- hexagonal FeVS2Se2 [P-6m2], on the lattice of FeTaS2Se2: LDA net spin moment 0.32 Bohr magnetons per atom
- rhombohedral GeSi7C8 [R3m], -0.8% biaxial strain in the (0001) plane: r²SCAN electron effective mass m* 0.51 m0
- hexagonal Ca5ZnO6 [P-6m2], +1.5% biaxial strain in the (0001) plane: r²SCAN electron effective mass m* 0.48 m0
- orthorhombic In2O2ClBr [Pmm2]: PBE+D3(BJ) (remark: doubtful) orientationally averaged effective hole mass (harmonic average) 0.943 m0
- tetragonal Al4P3As [I-42m]: GGA-PBEsol (remark: without LO-TO splitting) maximum zone-center phonon frequency (no LO-TO splitting) 428 1/cm
- Zr3AlC2 MAX phase: GGA-PBE volume 16.2 Å³/atom
- cubic LiH (lithium hydride) [Fm-3m]: GGA-PBE ρ 0.826 g/cm^3, mean NN distance 1.999 angstrom, lattice parameter a 3.997 angstrom, ⟨dNN⟩ (H site, 6-fold coordination) 1.999 angstrom; vs measured: density 0.77 g/cm³ (rock-salt), a = 4.08 Å (NaCl type, 298 K)
- GaTe, sheet: r²SCAN orientationally averaged effective hole mass (harmonic average) 1.731 m0
- trigonal Sr3GeSe [P3m1]: MACE-MPA-0 (machine-learned potential) formation energy from the elements -0.87 eV per atom
- orthorhombic BaCaZr2O6 [Amm2]: GGA-PBEsol volume 14.4 Å³/atom
- monoclinic PdPtSi2 [P21/m]: GGA-PBE ⟨dNN⟩ (Pt site, 10-fold coordination) 2.688 angstrom
- cubic Pb2AlBiO6 [Fm-3m], at 6 GPa: revPBE calculated min. direct gap 0.641 eV